- ScInGeSiO7 (space group No. 1): LDA formation energy -2.69 eV/atom
- GaInAsSb (space group No. 156): MACE-MPA-0 (machine-learned potential) formation energy -0.21 eV/atom
- SrCo2ZrO6 (space group P4/mmm): PBEsol formation energy -2.01 eV/atom
- Mg2Cd2Zn3O7 (space group R3m): SevenNet-0+D3(BJ) (machine-learned potential) formation energy -1.67 eV/atom
- ScTaO4 (space group P-4m2): SevenNet-l3i5+D3(BJ) (machine-learned potential) formation energy -3.09 eV/atom
- GaAl5P5Sb (space group No. 8): LDA (remark: doubtful: it includes the strain energy of another functional's geometry) formation energy -0.46 eV/atom
- BaCaPd4Sb4 (space group No. 139): PET-OMAD-S (machine-learned potential) formation energy -0.62 eV/atom
- La2CoNiBi (space group No. 55): PBE formation energy -0.44 eV/atom